formula & method & CBO (MoSSe relative to MoTe$_{2}$) [eV] \\
\hline
monolayer MoSSe stacked on monolayer MoTe$_{2}$ & r2SCAN+rVV10 with HSE06 band edges & 0.0651 \\